Computed values

DFT (PBEsol) run on SrGa2H2 (P-3m1, #164) finished: E_f = -0.47 eV atom⁻¹
r2SCAN meta-GGA run on ordered In0.25Ga0.75As0.75Sb0.25 (P3m1, #156) finished: E_f = -0.34 eV atom⁻¹
DFT (PBEsol) run on LiGaSeS (I212121) finished: E_f = -0.97 eV atom⁻¹
HSE06 hybrid DFT run on MgAg2SiS4 (I-42m) finished: E_f = -0.74 eV atom⁻¹
DFT-LDA run on BaSbAsO6 (P312, #149) finished: E_f = -2.12 eV atom⁻¹
DFT (PBEsol) run on Al5Bi2AsSe3 (Pmm2, #25) finished: E_f = -0.35 eV atom⁻¹
r2SCAN meta-GGA run on Li3TaTe4 (P-43m, #215) finished: E_f = -0.82 eV atom⁻¹
HSE06 hybrid DFT run on dizirconium carbide (P-31m, #162) finished: E_f = -0.63 eV atom⁻¹